DFT results

r²SCAN+rVV10 run on initially bare anatase TiO2(101), after replacing 2.6 O per nm² by 2 Cl each, 1.16 nm² cell (remark: from a provisional projection) finished: mean Cl-Ti ICOHP for added chlorine bonded to 1 Ti = -4.91 eV, mean BO(Cl–Ti) by ICOBI, added Cl bonded to 1 Ti = 1.05